Calculated properties

compound	space group	system	theory	remark	theoretical gap between filled and empty levels [eV]
Cd₂GeAs₄	No. 62	Mn_Cd center, sublattice concentration 1/8	GGA-PBEsol	doubtful: the moment doesn't fit the electron count, so bands are partly filled on this k-mesh	0.000
TiSn3S4Se4	C2	neutral Se vacancy (site 1 of 2), 24-atom cell	LDA	-	0.000
SnGe₇SeTe₇	No. 1	-	r²SCAN	-	0.129
Pb₄Sn₃Se₂Te₅	No. 8	V_Te⁰ center (site 3 of 5), supercell size: 42 atoms	PBEsol0	-	0.618